compound, space group, case, theory, ε(0)
ordered Sc0.5Ga0.5N, "P3m1, No. 156", "biaxially strained by +2% in the (11-20) plane, cell otherwise fixed", PBE, 14.0